Computed values

Formula & Case & Functional & Remark & Minimum nonbonded F(ads)···Ga(surf) distance [Å] & Largest S-F bond length change upon adsorption [Å] \\
\hline
SF$_{6}$ on unpassivated GaN(10$\bar{1}$0) & molecularly adsorbed at 1.01 per nm² & r²SCAN+rVV10 & at best metastable, as a reacted form is lower in r2SCAN+rVV10 & 2.51 & 0.033 \\